{"formula": "F-covered AlN(0001), θ = 0.75 per top Al atom", "case": "recoil ejection of AlF2 from the surface, one trajectory at a recoil energy of 18.94 eV, collective outward-normal kick to AlF₂ including bridging ligands, 3 Al-N and 2 F-Al surface bonds, Al 1.69 Å below the highest atom, 1.00 nm² cell, 0 K", "xc": "r2SCAN molecular dynamics", "greatest force pulling the AlF2 back [eV/Å]": 8.48, "rise of the AlF2 at the greatest force [Å]": 0.710, "angle of its flight from the normal (as the AlF2 comes clear) [degrees]": 14, "kinetic energy of its lateral motion (as the AlF2 comes clear) [eV]": 0.09, "kinetic energy of its rotation and vibration (as the AlF2 comes clear) [eV]": 1.51, "kinetic energy of the slab (as the AlF2 comes clear) [eV]": 2.01}